## gaseous AgCl(NH3), name: amminechlorosilver
binary-encounter-Bethe (BEB) theory on Hartree-Fock orbitals with an ωB97M-V threshold results
remark: not checked against measurements; Hartree-Fock's electronic state may differ from DFT's
σ$_{max}$ (total electron-impact ionization): 12.1 Å²
electron kinetic energy at the ionisation cross-section peak (E$_{peak}$): 74 eV

## gaseous SnMe3, name: trimethyltin
binary-encounter-Bethe (BEB) theory on Hartree-Fock orbitals with an ωB97M-V threshold results
remark: not checked against measurements
σ$_{max}$ (total electron-impact ionization): 13.4 Å²
electron kinetic energy at the ionisation cross-section peak (E$_{peak}$): 65 eV

## gaseous V(NEtMe)4, name: tetrakis(ethylmethylamido)vanadium
binary-encounter-Bethe (BEB) theory on Hartree-Fock orbitals with an ωB97M-V threshold results
remark: not checked against measurements; Hartree-Fock's electronic state may differ from DFT's
σ$_{max}$ (total electron-impact ionization): 44.6 Å²
electron kinetic energy at the ionisation cross-section peak (E$_{peak}$): 77 eV

## gaseous MeOCH2CH2OMe, name: 1,2-dimethoxyethane
binary-encounter-Bethe (BEB) theory on Hartree-Fock orbitals with an ωB97M-V threshold results
σ$_{max}$ (total electron-impact ionization): 13.8 Å²